Simulation summary

Y4P3N in Pm-3m | PBE (remark: doubtful: the cell and its end members may not have kept one structure) | energy of mixing from YN and YP in the Fm-3m structure: 215.9 meV/atom